* Li5AgO4 in C2/m: DFT-PBEsol atomic volume 10.1 Å³/atom
* Sn2Si6C7Ge in R3m, neutral Ge interstitial, 48-atom cell, from the pure elements: PET-OMat-S (machine-learned potential) formation enthalpy 2.10 eV
* V3Mn2Fe in P4/mmm, (110) surface, 8.0 Å film: DFT-PBEsol net spin moment 0.00 μB per atom
* SnSi4C2Ge3 in Imm2, (100)-oriented surface, film thickness 3.5 Å: DFT-r2SCAN average nearest-neighbor distance 1.990 Å, slab thickness d between the centres of the outermost atoms 3.775 Å, closest atom–atom distance 1.772 Å
* LiSnS2 in R-3m, (10-10) surface, 8.7 Å film: r²SCAN+SOC (remark: doubtful: it includes the strain energy of another functional's geometry) E_surf 0.31 J m⁻²
* Ta2Co in I4/mcm, Si substituting for Co, 1 in 8: MS-B86bl (remark: doubtful: it includes the strain energy of another functional's geometry) energy of substitution -0.77 eV
* La2Au6Al in P-3m1, neutral hydrogen in an interstitial position, 27-atom supercell, elemental reference states: DFT-PBEsol formation enthalpy 0.98 eV
* NbW3Se8 in Imm2: r²SCAN+rVV10 density of states within about 0.4 eV of the Fermi energy 0.266 states/eV per atom
* TaWS3Se in P1, bismuth dopant on a tantalum site (next to 6 S), 1 out of 4: rVV10 density of states within about 0.4 eV of the Fermi energy 0.420 states/eV per atom
* BaHOBr in Pnma, (010)-oriented surface, film thickness 6.5 Å: DFT-PBEsol electron affinity χ 1.60 eV
* Li8TeSe3O16 in P2, neutral lithium monovacancy (site 3 of 5), 28 atoms per supercell: DFT-PBEsol (remark: doubtful: the cell, or its vacuum, may be too small for this result) largest single-site spin moment (m_max) 0.403 μ_B
* LuScCl4Br2 in C2: r²SCAN+D3(BJ) formation energy from the elements -2.44 eV per atom
* MgPtIn in I4mm: DFT-PBEsol atomic volume 17.7 Å³/atom
* Cu9ZnGa2 in P4/mmm, neutral copper monovacancy (site 1 of 4), 48 atoms per supercell: DFT-PBEsol density of states within about 0.4 eV of the Fermi energy 0.292 states/eV per atom
* Sc4ZrAg in P4/mmm, (110)-oriented surface, film thickness 9.0 Å: HSEsol work function 2.98 eV
* MgCd2Te3 in P21, neutral Te vacancy (site 3 of 3), 24-atom cell, from the pure elements: LAK (remark: doubtful: it includes the strain energy of another functional's geometry) formation enthalpy 2.86 eV
* Ta2NbSi2 in P4/mbm: PET-OMAD-S (machine-learned potential) formation energy from the elements -0.67 eV per atom
* LaIrRhSb2 in P4/nmm: DFT-HSE06 calculated bandgap 0.00 eV
* Na4InRh3Se8 in R-3m: DFT-PBEsol formation energy from the elements -0.70 eV per atom
* KCd2F5 in Immm, neutral fluorine monovacancy (3-fold site), 32-atom supercell, elemental reference states: DFT-r2SCAN formation enthalpy 5.16 eV
* AgCu2BiF8 in I-4, neutral copper monovacancy (site 1 of 2), 24 atoms per supercell: DFT-HSE06 calculated energy gap between occupied and unoccupied states 2.409 eV, total spin magnetic moment of the cell 3 μ_B, largest single-site spin moment (m_max) 0.830 μ_B
* Mg3PtPd2 in P4/mmm, (110)-oriented surface, film thickness 12.7 Å: DFT-PBEsol work function 4.07 eV
* Zr3GeO8 in I-42m, rhenium dopant on a zirconium site (4-fold site), doped with 16.7% rhenium: TASK total spin magnetic moment of the cell 3.001 μ_B
* Mg4YPt5 in P4/mmm, (110) surface, 9.4 Å film: r²SCAN+SOC (remark: doubtful: it includes the strain energy of another functional's geometry) E_surf 1.10 J m⁻²
* SrCuNiP2 in I-4m2, (100) surface, 8.0 Å film: DFT-HSE06 work function 3.51 eV
* W3B2 in P4/mbm, neutral tungsten monovacancy (4-fold site), 30 atoms per supercell: DFT-PBEsol density of states within about 0.4 eV of the Fermi energy 0.408 states/eV per atom
* ordered Cd0.5Hg0.5Te in P3m1: DFT-r2SCAN unit-cell parameter a 4.637 Å, lattice parameter c 7.605 Å
* La5Ru2Ga in Fmmm, lead dopant on a gallium site, 1 out of 4: DFT-PBEsol unit-cell parameter a 11.05 Å, lattice parameter b 11.05 Å, lattice parameter c 13.95 Å, mean distance between the dopant and its 10 nearest neighbours 3.419 Å, per-atom volume change ΔV/V_0 1.734 %
* LiAuH2 in R-3m, (11-20)-oriented surface, film thickness 11.0 Å: rSCAN electron affinity χ 3.80 eV
* LaPdZnGa2 in I-4m2, (100)-oriented surface, film thickness 8.7 Å: DFT-PBEsol density of states within about 0.2 eV of the Fermi energy 0.552 states/eV per atom
* In4Ga2Te3Se3 in Cm, Sb substituting for Te (next to 2 Ga and 1 In), 1 in 9: HSE06+D3(BJ) (remark: doubtful: it includes the strain energy of another functional's geometry) energy of substitution 1.56 eV
* CsAg3F6 in P1, mercury dopant on a silver site (site 1 of 3), 1 out of 9: DFT-r2SCAN unit-cell parameter a 6.124 Å, lattice parameter b 6.137 Å, lattice parameter c 6.268 Å, mean distance between the dopant and its 6 nearest neighbours 2.301 Å